Task: estimate the GGA-PBEsol result for a sheet of InGa3Se4.
Answer: computed largest energy gap near the Fermi level 1.845 eV and computed electronic gap between occupied and empty levels 1.845 eV

Experiment gives undoped CuAlS2 (I-42d) a band gap of 3.45 eV.
Q: What does r2SCAN0 give for iridium at the aluminum position (IrAl) in chalcopyrite copper aluminium disulphide (1/8 substitution) (remark: doubtful: the run may have ended in a false, metastable or unconverged electronic or spin state)?
A: The computed largest energy gap near the Fermi level is 0.976 eV and the computed electronic gap between occupied and empty levels is 0.000 eV.

In experiments on undoped V2O5 (Pmmn), the band gap is 2.1 eV.
Q: What does HSE give for lead at the vanadium position (Pb_V) in alpha-divanadium pentoxide (1/8 substitution) (remark: doubtful: the cell isn't fully relaxed)?
A: The computed largest energy gap near the Fermi level is 3.220 eV, the computed electronic gap between occupied and empty levels is 3.220 eV, the net spin magnetisation per cell is 1 μB and the largest atomic spin magnetic moment is 0.924 μB.

Q: What does r²SCAN give for a neutral selenium self-interstitial (Se_i) in Li4SSe (P4/mmm, tetragonal) (48-site supercell)?
A: The computed largest energy gap near the Fermi level is 2.878 eV and the computed electronic gap between occupied and empty levels is 2.878 eV.